First-principles data

ScCu2GaO4 (space group No. 149) was studied in DFT-LDA (remark: doubtful: it includes the strain energy of another functional's geometry), where its energy relative to the P-3m1 order equals 10.61 meV/atom.
Within GGA-PBE, Zr4Al2CN (space group No. 162) (remark: doubtful: it includes the strain energy of another functional's geometry) is found to have an energy relative to the P-3m1 order of -17.49 meV/atom.
Within DFT-LDA, ZrTaAlC (space group No. 156) (remark: doubtful) is found to have an energy relative to the P-3m1 order of -16.09 meV/atom.
Within MACE-MPA-0 (machine-learned potential), HfNbAlC (space group P63mc) is found to have an energy relative to the P-3m1 order of 17.93 meV/atom.
Within PET-OMat-S (machine-learned potential), TiCrN2 (space group No. 166) is found to have an energy relative to the P-3m1 order of -2.447 meV/atom.
Within r²SCAN, YInN2 (space group No. 166) is found to have an energy relative to the P-3m1 order of -15.28 meV/atom.
Within DFT-LDA, NbTiAlC (space group P3m1) (remark: doubtful: it includes the strain energy of another functional's geometry) is found to have an energy relative to the P-3m1 order of -9.493 meV/atom.
Within WC, HfMo2N3 (space group No. 187) (remark: doubtful: it includes the strain energy of another functional's geometry) is found to have an energy relative to the P-3m1 order of 15.26 meV/atom.
LiCu3In2 (space group P63/mmc) was studied in GGA-PBEsol (remark: doubtful: it includes the strain energy of another functional's geometry), where its energy relative to the P-3m1 order equals -5.754 meV/atom.
Within AM05, HfZrN2 (space group P3m1) (remark: doubtful: it includes the strain energy of another functional's geometry) is found to have an energy relative to the P-3m1 order of -4.179 meV/atom.
Within r²SCAN, Mo3CrN4 (space group P-6m2) (P3m1 order with 6% unlike pairs) (remark: doubtful: it includes the strain energy of another functional's geometry) is found to have an energy relative to the P-3m1 order of 1.301 meV/atom.
Within PW91, WMo2N3 (space group No. 194) (remark: doubtful: it includes the strain energy of another functional's geometry) is found to have an energy relative to the P-3m1 order of -0.151 meV/atom.
WMoTe4 (space group No. 156) was studied in DFT-LDA (remark: doubtful: it includes the strain energy of another functional's geometry), where its energy relative to the P-3m1 order equals -0.132 meV/atom.
Within PET-MAD-S 1.6 (machine-learned potential), Sc2Ge2Te5 (space group No. 156) (P3m1 chemical order, 29% hetero-pairs) (remark: doubtful: it includes the strain energy of another functional's geometry) is found to have an energy relative to the P-3m1 order of 29.20 meV/atom.
Within GGA-PBEsol, NbMo3N4 (space group No. 187) (P-6m2 chemical order, 12% hetero-pairs) (remark: doubtful: it includes the strain energy of another functional's geometry) is found to have an energy relative to the P-3m1 order of -0.209 meV/atom.
Ti2CN (space group No. 156) was studied in GFN1-xTB (tight binding), where its energy relative to the P-3m1 order equals -11.39 meV/atom.
Zr2CN (space group No. 166) was studied in PET-OMAD-S (machine-learned potential), where its energy relative to the P-3m1 order equals -37.84 meV/atom.
Cu2InScO4 (space group No. 149) was studied in r²SCAN (remark: doubtful: it includes the strain energy of another functional's geometry), where its energy relative to the P-3m1 order equals 16.56 meV/atom.
Sn3GeSe8 (space group C2/m) was studied in DFT-LDA, where its energy relative to the P-3m1 order equals -0.188 meV/atom.
Within GGA-PBEsol, Mg2ZnO3 (space group No. 187) is found to have an energy relative to the P-3m1 order of -4.082 meV/atom.
Within PBE0, ScGaN2 (space group No. 156) (remark: doubtful: it includes the strain energy of another functional's geometry) is found to have an energy relative to the P-3m1 order of -1.506 meV/atom.
Within PBE+D3(BJ), Al2SeS (space group No. 156) is found to have an energy relative to the P-3m1 order of 0.308 meV/atom.
Within r²SCAN, ScInN2 (space group R-3m) is found to have an energy relative to the P-3m1 order of 16.82 meV/atom.
MgZnO2 (space group R-3m) was studied in rigid-ion Morse (force field), where its energy relative to the P-3m1 order equals -0.315 meV/atom.